DFT results

According to LDA on r2SCAN+rVV10 geometries, a free-standing (101) film of 6 cation layers cut from anatase (I41/amd) TiO2 (2×1 cell, bare, doped with 1 Ta for Ti and 1 N for O per 39 Å² cell, dopants in the middle layers) (remark: not checked against measurements) has a solution energy (taking up monoclinic TaON and giving off rutile TiO2) of 0.605 eV per Ta and a doping-induced change in vacuum-level offset (absolute value) of 0.01 eV.